Computed values

r2SCAN+rVV10 run on CsLiTiSe₃ (No. 63) finished: calculated direct band gap = 1.10 eV
r2SCAN run on V4CP2 (P-62m) finished: Vzz(C) = 0.56 ×10²¹ V/m², EFG asymmetry (C) = 0.95